- the reaction N2O* → N2* + O* on Ru(0001) precovered with 1.3 hfac per nm², 1.59 nm² cell, hfac: hexafluoroacetylacetonate: optB88-vdW//rev-vdW-DF2 (remark: the same calculation in rev-vdW-DF2 missed its lab check on clean surfaces' barriers; the clean surface's cell may differ in width) energy of the transition state less that on the clean surface, both relative to the gas 0.07 eV
- the reaction Ir(C2H4)2(acac)* → Ir(C2H4)(acac)* + C2H4* on Ir(111) precovered with 23.0 B per nm², 1.61 nm² cell, acac: acetylacetonate: optB88-vdW//rev-vdW-DF2 (remark: the same calculation in rev-vdW-DF2 missed its lab check on clean surfaces' barriers; the layer has a lower arrangement that the search missed; the search may have missed a lower arrangement of the layer; DFT didn't follow the whole path; the clean surface's value is doubtful; it binds differently on the clean surface) energy of the transition state less that on the clean surface, both relative to the gas 0.17 eV
- the reaction SiH2Cl2* → SiHCl2* + H* on Si-terminated tetragonal WSi2(112) precovered with 6.4 Br per nm², 1.24 nm² cell: r2SCAN+rVV10//rev-vdW-DF2 (remark: the same calculation in rev-vdW-DF2 missed its lab check on clean surfaces' barriers; the layer has a lower arrangement that the search missed; the barrier may be too high, as the path starts above the reactants' lowest state; the surface itself rearranges; the layer rearranges into a higher form than its reference, and a lower one may exist; it binds differently on the clean surface) energy of the transition state less that on the clean surface, both relative to the gas 1.51 eV
- reaction Rh(cod)(Cp)* → Rh(Cp)* + cod* on Rh(111) precovered with 7.6 CO per nm², 1.57 nm² cell, cod: 1,5-cyclooctadiene: r2SCAN+rVV10//rev-vdW-DF2 (remark: the same calculation in rev-vdW-DF2 missed its lab check on clean surfaces' barriers; the barrier may be too high, as the path starts above the reactants' lowest state; DFT didn't follow the whole path; the slab's lower magnetic state isn't used; the clean surface's value is doubtful) energy of the transition state less that on the clean surface, both relative to the gas -0.54 eV
- the reaction Ti(N(CH3)2)3(Cp)* → Ti(N(CH3)2)2(Cp)* + N(CH3)2* on Si-terminated C54-TiSi2(111) precovered with 7.7 CH3 per nm², 1.82 nm² cell: RPBE//rev-vdW-DF2 (remark: the barrier may be too high, as the path starts above the reactants' lowest state; the surface itself rearranges; the layer rearranges into a higher form than its reference, and a lower one may exist; it binds differently on the clean surface) energy of the transition state less that on the clean surface, both relative to the gas 2.80 eV
- decomposition of surface-bound SiH(CH3)3 to surface-bound Si(CH3)3 and H on Mo(110) with 5.3 coadsorbed I atoms per nm², periodic surface cell of 1.12 square nanometres: r2SCAN+rVV10//rev-vdW-DF2 (remark: the same calculation in rev-vdW-DF2 missed its lab check on clean surfaces' barriers; the clean surface's value is doubtful; it binds differently on the clean surface) energy of the transition state less that on the clean surface, both relative to the gas 0.53 eV
- reaction Sc(Cp)* → Sc(cyclo[CCHCHCHCH])* + H* on Al/Sc-terminated Al3Sc(111) precovered with 6.9 Sc per nm², periodic surface cell of 1.16 square nanometres: rev-vdW-DF2 (remark: this method missed its lab check on clean surfaces' barriers) energy of the transition state less that on the clean surface, both relative to the gas -1.53 eV
- splitting of adsorbed AlH(CH3)2 into adsorbed Al(CH3)2 and one hydrogen adatom on the Al-terminated (001) face of theta-phase CuAl2 precovered with chlorine at an areal density of 9.6 atoms/nm², periodic surface cell of 1.46 square nanometres: optB88-vdW//rev-vdW-DF2 (remark: the same calculation in rev-vdW-DF2 missed its lab check on clean surfaces' barriers; the layer has a lower arrangement that the search missed; the surface itself rearranges; the layer rearranges into a higher form than its reference, and a lower one may exist; may include a further rebuilding of the surface; it binds differently on the clean surface) energy of the transition state less that on the clean surface, both relative to the gas -0.08 eV
- loss of SiH3 from adsorbed Si3H8, giving SiH3SiH2* and SiH3*, on Si-terminated TaSi2(10-12) already carrying 7.9 CH3 per nm², periodic surface cell of 1.53 square nanometres: rev-vdW-DF2 (remark: this method missed its lab check on clean surfaces' barriers; the layer has a lower arrangement that the search missed; the surface itself rearranges; counts from the reactant's rearranged layer; the top may be too high, as its layer is in a higher form than the reactant's; it binds differently on the clean surface; the clean surface's value is doubtful; further bonds break past the saddle) energy of the transition state less that on the clean surface, both relative to the gas 1.89 eV
- reaction Ni(dmap)2* → Ni(CH3N(CH3)CH2C(CH3)O)(dmap)* + H* on Al/Ni-terminated NiAl(110) precovered with 1.8 dmap per nm², 1.64 nm² cell, dmap: 1-dimethylamino-2-propoxide: RPBE//rev-vdW-DF2 (remark: the barrier may be too high, as the path starts above the reactants' lowest state; the layer rearranges into a higher form than its reference, and a lower one may exist; the search may have missed a lower arrangement of the layer; it binds differently on the clean surface) energy of the transition state less that on the clean surface, both relative to the gas 1.40 eV
- reaction AlH(CH3)2* → AlH(CH3)* + CH3* on Al-terminated RuAl(100) precovered with 1.9 dmbd per nm², 1.61 nm² cell, dmbd: 2,3-dimethylbutadiene: optB88-vdW//rev-vdW-DF2 (remark: the same calculation in rev-vdW-DF2 missed its lab check on clean surfaces' barriers; the clean surface's cell may differ in width) energy of the transition state less that on the clean surface, both relative to the gas 0.38 eV
- TaF* dissociation to Ta* + F* on Al-terminated Al3Ta(110) at a preadsorbed C density of 9.3 nm⁻², periodic surface cell of 1.4 square nanometres: rev-vdW-DF2 (remark: this method missed its lab check on clean surfaces' barriers; the layer has a lower arrangement that the search missed; the barrier may be too high, as the path starts above the reactants' lowest state; the saddle has no imaginary mode on a rigid slab; the surface itself rearranges; counts from the reactant's rearranged layer; the top may be too high, as its layer is in a higher form than the reactant's; the search may have missed a lower arrangement of the layer; may include a further rebuilding of the surface; the barrier may be too low, as DFT didn't follow the whole path) energy of the transition state less that on the clean surface, both relative to the gas -1.52 eV
- the reaction Si2Cl6* → SiCl2SiCl3* + Cl* on Si-terminated Mo3Si(110) precovered with 5.9 Br per nm², 1.35 nm² cell: rev-vdW-DF2 (remark: this method missed its lab check on clean surfaces' barriers; DFT didn't follow the whole path; it binds differently on the clean surface; the clean surface's value is doubtful) energy of the transition state less that on the clean surface, both relative to the gas 1.47 eV
- NbSi2(10-12) surface reaction SiHCl3* → SiHCl2* + Cl* (Si-terminated slab, 13.7 at./nm² of preadsorbed Si), periodic surface cell of 1.53 square nanometres: r2SCAN+rVV10//rev-vdW-DF2 (remark: the same calculation in rev-vdW-DF2 missed its lab check on clean surfaces' barriers; the layer has a lower arrangement that the search missed; the clean surface's value is doubtful; it binds differently on the clean surface) energy of the transition state less that on the clean surface, both relative to the gas 0.72 eV
- surface reaction CoH(PF3)4* + H* ⟶ Co(PF3)4* + H2* over Si-terminated CoSi2(111) with 8.1 nm⁻² of preadsorbed H, periodic surface cell of 1.49 square nanometres: optB88-vdW//rev-vdW-DF2 (remark: the same calculation in rev-vdW-DF2 missed its lab check on clean surfaces' barriers; the layer has a lower arrangement that the search missed; the clean surface's cell may differ in width; the clean surface's value is doubtful; further bonds break past the saddle) energy of the transition state less that on the clean surface, both relative to the gas -0.76 eV
- reaction MoH2Cp2* → MoH2(cyclo[CCHCHCHCH])(Cp)* + H* on Si-terminated tetragonal MoSi2(112) precovered with 6.1 Cl per nm², periodic surface cell of 1.65 square nanometres: optB88-vdW//rev-vdW-DF2 (remark: the same calculation in rev-vdW-DF2 missed its lab check on clean surfaces' barriers; the surface itself rearranges; the layer rearranges into a higher form than its reference, and a lower one may exist; the search may have missed a lower arrangement of the layer; may include a further rebuilding of the surface; it binds differently on the clean surface) energy of the transition state less that on the clean surface, both relative to the gas 0.95 eV
- Si3H8* → SiH3SiH2SiH2* + H* on Cl-precovered Co/Si-terminated CoSi(100) (8.5 Cl/nm²), periodic surface cell of 1.17 square nanometres: r2SCAN+rVV10//rev-vdW-DF2 (remark: the same calculation in rev-vdW-DF2 missed its lab check on clean surfaces' barriers; the surface itself rearranges; the layer rearranges into a higher form than its reference, and a lower one may exist; the slab's lower magnetic state isn't used; it binds differently on the clean surface; the clean surface's value is doubtful) energy of the transition state less that on the clean surface, both relative to the gas 4.15 eV
- reaction TiCpCl3* → TiCpCl2* + Cl* on Al-terminated Al3Ti(110) precovered with 7.1 CH3 per nm², periodic surface cell of 1.4 square nanometres: r2SCAN+rVV10//rev-vdW-DF2 (remark: the same calculation in rev-vdW-DF2 missed its lab check on clean surfaces' barriers; the layer has a lower arrangement that the search missed; the saddle has no imaginary mode on a rigid slab; the program warned about an electronic state; the search may have missed a lower arrangement of the layer; the layer is metastable; it binds differently on the clean surface) energy of the transition state less that on the clean surface, both relative to the gas 0.98 eV
- elementary step SiH2I2* → H* + SiHI2* on an Si-terminated MnP-type RhSi(011) slab (lattice setting b < a < c) carrying 12.6 preadsorbed Si per nm², periodic surface cell of 1.58 square nanometres: rev-vdW-DF2 (remark: this method missed its lab check on clean surfaces' barriers; the search may have missed a lower arrangement of the layer; it binds differently on the clean surface; the clean surface's value is doubtful) energy of the transition state less that on the clean surface, both relative to the gas 0.38 eV